DFT results

Crystal; Case; Functional; Remark; Result
(0001) surface of β-Si3N4 covered by 6.0 NH2 and 6.0 NH per nm²; "reaction N-H* + N-SiH(NMe2)2* → (N)2SiH(NMe2)* + HNMe2 (later ligand exchange; following N-H* + SiH(NMe2)3 → N-SiH(NMe2)2* + HNMe2; the grafted Si is bonded to one NH of the surface), surface supercell of 1.50 nm²"; transition-state theory on rev-vdW-DF2//r²SCAN+rVV10; "r2SCAN+rVV10 missed its lab check on barriers; a lower path may exist; may be largely strain"; "log10(k/s⁻¹) at 100 °C -19.8; log10(k/s⁻¹) at 200 °C -13.1; log10(k/s⁻¹) at 300 °C -8.7; log10(k/s⁻¹) at 400 °C -5.6"
clean Si(001)-(2×1) apart from the reaction site; "reaction C2H5* → H* + C2H4(g) (β-hydride elimination; the group's β H atom goes to a surface Si atom that is two bonds from its site) at the two atoms of one dimer (Si-C2H5 and Si-H), surface supercell of 2.36 nm²"; transition-state theory on r²SCAN+rVV10; "not checked against measurements; a state with two lone dangling bonds may have a lower, spin-polarized form"; "log10(k/s⁻¹) at 400 °C 0.2; log10(k/s⁻¹) at 600 °C 3.2; log10(k/s⁻¹) at 800 °C 5.1; log10(k/s⁻¹) at 1000 °C 6.4"
α-cristobalite SiO2(101) terminated by 4.9 non-geminal single silanol groups per nm²; "reaction Si-O-H* + HfCl4 → Si-O-HfCl3* + HCl (next cycle's ligand exchange; following O-H* + SiCl4 → O-SiCl3* + HCl and then O-SiCl3* + H2O → O-SiCl2(OH)* + HCl and then O-SiCl2(OH)* + H2O → O-SiCl(OH)2* + HCl and then O-SiCl(OH)2* + H2O → O-Si(OH)3* + HCl; the grafted Si is bonded to one O of the surface), surface supercell of 1.63 nm²"; transition-state theory on r²SCAN+rVV10; this method missed its lab check on barriers; "log10 of the surface reaction rate constant in s⁻¹, starting from the adsorbed state, at 100 °C 2.0; log10 of the surface reaction rate constant in s⁻¹, starting from the adsorbed state, at 200 °C 4.3; log10 of the surface reaction rate constant in s⁻¹, starting from the adsorbed state, at 300 °C 5.8; log10 of the surface reaction rate constant in s⁻¹, starting from the adsorbed state, at 400 °C 6.9"
clean GaN(0001) with N adatoms; reaction 2 N (adatoms) → N2(g) (desorption of a group V dimer) at two adatoms in neighbouring hollows (bare N and bare N), not counting the cost of moving one adatom there from the 2×2 pattern, 1.05 nm² cell; transition-state theory on r²SCAN+rVV10; "not checked against measurements; a spin crossing wasn't calculated; its electronic state is in doubt"; "log10(k/s⁻¹) at 700 °C 0.3; log10(k/s⁻¹) at 900 °C 2.6; log10(k/s⁻¹) at 1100 °C 4.2"
W(110) with a terrace Cl coverage of 3.5 nm⁻²; etch step *WOCl2 + *Cl → WOCl3(g) (the W is an adatom, and takes Cl from the terrace), cell area 1.13 nm²; transition-state theory on r²SCAN+rVV10; "not checked against measurements; a higher saddle may lie on the way; the products lie above the transition state"; "log10(k/s⁻¹) for barrier crossing at 25 °C 1.0; log10(k/s⁻¹) for barrier crossing at 250 °C 5.8; log10(k/s⁻¹) for barrier crossing at 600 °C 8.4"
hydroxylated monoclinic-phase HfO2(-111) with a terminal OH density of 2.3 nm⁻², a bridging OH density of 2.3 nm⁻² and 2.3 H2O per nm²; etch step *Hf + *OH + HF(g) + HF(g) → *Hf-F + HF(g) + H2O(g) (HF turning OH into H2O, with a second HF as the proton's relay), cell area 1.31 nm²; transition-state theory on rev-vdW-DF2//r²SCAN+rVV10; "not checked against measurements; a barrierless path may exist; a higher saddle may lie on the way; a lower path may exist; the products lie above the transition state; the saddle covers only a later part of the step"; log10 of the rate constant for crossing the barrier from the initial state, in s⁻¹, at 25 °C 11.7
hydrogen-covered Si(001)-(2×1) surface, apart from the reaction site, with one gallium atom directly underneath that site; reaction Cl* + H* → HCl(g) (recombinative desorption) at the two atoms of one dimer (Si-Cl and Si-H), surface supercell of 2.36 nm²; transition-state theory on rev-vdW-DF2//r²SCAN+rVV10; r2SCAN+rVV10 missed its lab check on barriers; "log10(k/s⁻¹) at 400 °C -2.3; log10(k/s⁻¹) at 600 °C 1.3; log10(k/s⁻¹) at 800 °C 3.6; log10(k/s⁻¹) at 1000 °C 5.1"
bare wurtzite ZnO(10-10); ligand transfer O* + Hacnac → O-H* + acnac* (acnac = 4-iminopent-2-en-2-olate), which hands acnac to a top Zn atom (originally bonded to 3 O), 1.34 nm² cell; transition-state theory on RPBE//r²SCAN+rVV10; not checked against measurements; "log10 of the surface reaction rate constant in s⁻¹ at 150 °C, from the adsorbed state 10.2; log10 of the surface reaction rate constant in s⁻¹ at 250 °C, from the adsorbed state 10.7; log10 of the surface reaction rate constant in s⁻¹ at 350 °C, from the adsorbed state 11.1"
clean TiN(100); reaction Si2H6 → SiH3* + SiH3* (dissociative adsorption), surface supercell of 1.16 nm²; transition-state theory on r²SCAN+rVV10; this method missed its lab check on barriers; "log10 of the surface reaction rate constant in s⁻¹, starting from the adsorbed state, at 100 °C 8.6; log10 of the surface reaction rate constant in s⁻¹, starting from the adsorbed state, at 200 °C 9.4; log10 of the surface reaction rate constant in s⁻¹, starting from the adsorbed state, at 300 °C 10.0; log10 of the surface reaction rate constant in s⁻¹, starting from the adsorbed state, at 400 °C 10.4"
α-phase Al2O3(0001) surface after hydroxylation, with an areal density of bridging OH of 15.3 nm⁻²; "reaction O-H* + O-SiH2(NEt2)* → (O)2SiH2* + HNEt2 (later ligand exchange; following O-H* + SiH2(NEt2)2 → O-SiH2(NEt2)* + HNEt2; the grafted Si is bonded to one O of the surface), surface supercell of 1.37 nm²"; transition-state theory on RPBE//r²SCAN+rVV10; "r2SCAN+rVV10 missed its lab check on barriers; a higher saddle may lie on the way"; "log10(k/s⁻¹) at 100 °C -0.3; log10(k/s⁻¹) at 200 °C 2.3; log10(k/s⁻¹) at 300 °C 4.0; log10(k/s⁻¹) at 400 °C 5.2"
clean GaN(10-10) surface; reaction Be (adatom) + Ga (top layer) → Be (top layer) + Ga (adatom) (an adatom's exchange into the top layer), surface supercell of 1.32 nm²; transition-state theory on ωB97M-V//r²SCAN+rVV10; not checked against measurements; "log10(k/s⁻¹) at 700 °C 10.4; log10(k/s⁻¹) at 900 °C 10.8; log10(k/s⁻¹) at 1100 °C 11.1"
H/Si(001)-(2×1) with one subsurface P atom under the active site; "reaction Ge2H6(g) + H* → GeH3* + GeH4(g) (exchange with a surface group; the two bonds swap partners) at a surface Si atom, surface supercell of 2.36 nm²"; transition-state theory on HSE06-D3(BJ)//r²SCAN+rVV10; "not checked against measurements; a lower path may exist; its electronic state is in doubt"; "log10 of the surface reaction rate constant in s⁻¹, starting from the adsorbed state, at 800 °C 4.7; log10 of the surface reaction rate constant in s⁻¹, starting from the adsorbed state, at 1000 °C 6.2"
stepped 4H-SiC(000-1) surface with bilayer steps, H-terminated except at the reaction site; reaction Cl* + H* → HCl(g) (recombinative desorption) at an atom of a step's edge and the lower terrace's nearest (Si-Cl and C-H), surface supercell of 2.62 nm²; transition-state theory on r²SCAN+rVV10; "this method missed its lab check on barriers; the products lie above the transition state; the saddle may be that of another motion"; "log10(k/s⁻¹) at 1100 °C 0.4; log10(k/s⁻¹) at 1350 °C 2.8; log10(k/s⁻¹) at 1600 °C 4.5"
otherwise H-covered Si(001)-2×1; reaction Cl* + H* → HCl(g) (recombinative desorption) at the two atoms of one dimer (Si-Cl and Sn-H), 2.36 nm² cell; transition-state theory on rev-vdW-DF2//r²SCAN+rVV10; "r2SCAN+rVV10 missed its lab check on barriers; the products lie above the transition state"; "log10(k/s⁻¹) at 400 °C 0.1; log10(k/s⁻¹) at 600 °C 3.1; log10(k/s⁻¹) at 800 °C 5.0; log10(k/s⁻¹) at 1000 °C 6.3"
clean Si(001)-(2×1) apart from the reaction site; reaction H* + H* → H2(g) (recombinative desorption) at neighbouring atoms of two dimers in one row (Ge-H and Ge-H), surface supercell of 2.36 nm²; transition-state theory on r²SCAN+rVV10; "this method missed its lab check on barriers; a state with two lone dangling bonds may have a lower, spin-polarized form"; "log10(k/s⁻¹) at 400 °C 1.4; log10(k/s⁻¹) at 600 °C 4.2; log10(k/s⁻¹) at 800 °C 5.9; log10(k/s⁻¹) at 1000 °C 7.1"
otherwise clean Ge(001)-2×1, strained by −3.0% in its plane; reaction Cl* + H* → HCl(g) (recombinative desorption) at the two atoms of one dimer (Ge-Cl and Ge-H), 2.41 nm² cell; transition-state theory on rev-vdW-DF2//r²SCAN+rVV10; "r2SCAN+rVV10 missed its lab check on barriers; the products lie above the transition state"; "log10(k/s⁻¹) at 300 °C 1.4; log10(k/s⁻¹) at 400 °C 3.1; log10(k/s⁻¹) at 500 °C 4.4"
Rh(111) with a terrace F coverage of 4.0 nm⁻²; etch step *RhF3 + *F → RhF4(g) (the Rh is an adatom, and takes F from the terrace), cell area 0.99 nm²; transition-state theory on r²SCAN+rVV10; "not checked against measurements; a higher saddle may lie on the way; r2SCAN+rVV10's magnetism here may be an artefact; the products lie above the transition state"; "log10(k/s⁻¹) for barrier crossing at 25 °C 7.6; log10(k/s⁻¹) for barrier crossing at 250 °C 9.8; log10(k/s⁻¹) for barrier crossing at 600 °C 10.9"
β-ZrF4 (100) facet; ligand transfer F* + Hacac → acac* + HF, which hands acac to a top Zr atom (originally bonded to 6 F), cell area 1.54 nm²; transition-state theory on HSE06-D3(BJ)//r²SCAN+rVV10; "r2SCAN+rVV10 missed its lab check on barriers; the products lie above the transition state"; "log10 of the surface reaction rate constant in s⁻¹ at 150 °C, from the adsorbed state 6.1; log10 of the surface reaction rate constant in s⁻¹ at 250 °C, from the adsorbed state 7.4; log10 of the surface reaction rate constant in s⁻¹ at 350 °C, from the adsorbed state 8.3"
clean Pt(111); reaction RuO4 → RuO3* + O* (dissociative adsorption), surface supercell of 1.07 nm²; transition-state theory on RPBE//r²SCAN+rVV10; "r2SCAN+rVV10 missed its lab check on barriers; a structure isn't fully relaxed; its electronic state is in doubt"; "log10 of the surface reaction rate constant in s⁻¹, starting from the adsorbed state, at 100 °C 0.4; log10 of the surface reaction rate constant in s⁻¹, starting from the adsorbed state, at 200 °C 2.9; log10 of the surface reaction rate constant in s⁻¹, starting from the adsorbed state, at 300 °C 4.5; log10 of the surface reaction rate constant in s⁻¹, starting from the adsorbed state, at 400 °C 5.7"
AlN(0001), with OH on three in four of the top Al atoms and H2O on the rest; etch step *Al + *OH + HF(g) → *Al-F + H2O(g) (HF turning OH into H2O), 1.00 nm² cell; transition-state theory on ωB97M-V//r²SCAN+rVV10; "not checked against measurements; other bonds change too; the polar slab has an unscreened field; the surface is metastable, as it has a lower form"; "log10 of the surface reaction rate constant in s⁻¹ at 25 °C, from the adsorbed state 2.3; log10 of the surface reaction rate constant in s⁻¹ at 250 °C, from the adsorbed state 6.5; log10 of the surface reaction rate constant in s⁻¹ at 600 °C, from the adsorbed state 8.8"
clean InAs(110) surface; reaction Te (adatom) + As (top layer) → Te (top layer) + As (adatom) (an adatom's exchange into the top layer), surface supercell of 1.57 nm²; transition-state theory on HSE06-D3(BJ)//r²SCAN+rVV10; "not checked against measurements; a lower path may exist"; "log10(k/s⁻¹) at 400 °C 3.5; log10(k/s⁻¹) at 550 °C 5.1; log10(k/s⁻¹) at 700 °C 6.2"
amorphous Ta2O5 surface bearing 4.7 OH groups per nm²; "reaction O-Hf(C5H5)(NMe2)2* + H2O → O-Hf(C5H5)(NMe2)(OH)* + HNMe2 (co-reactant's ligand exchange; following O-H* + HfCp(NMe2)3 → O-Hf(C5H5)(NMe2)2* + HNMe2; the grafted Hf is bonded to one O of the surface), surface supercell of 1.27 nm²"; transition-state theory on r²SCAN+rVV10; "this method missed its lab check on barriers; a higher saddle may lie on the way; a lower path may exist; one patch of a glass that a learned potential made; the barrier may be largely the molecule's release from another site; the products lie above the transition state"; "log10 of the surface reaction rate constant in s⁻¹, starting from the adsorbed state, at 300 °C 8.1; log10 of the surface reaction rate constant in s⁻¹, starting from the adsorbed state, at 400 °C 8.7"
clean InAs(110); reaction HfCl4 → HfCl3* + Cl* (dissociative adsorption), surface supercell of 1.57 nm²; transition-state theory on HSE06-D3(BJ)//r²SCAN+rVV10; r2SCAN+rVV10 missed its lab check on barriers; "log10 of the surface reaction rate constant in s⁻¹, starting from the adsorbed state, at 100 °C 6.0; log10 of the surface reaction rate constant in s⁻¹, starting from the adsorbed state, at 200 °C 7.4; log10 of the surface reaction rate constant in s⁻¹, starting from the adsorbed state, at 300 °C 8.4; log10 of the surface reaction rate constant in s⁻¹, starting from the adsorbed state, at 400 °C 9.0"